Computed values

Cu2MnSe4Si (I-42m)
functional: M06-SX
calculated VBM–CBM gap: 2.09 eV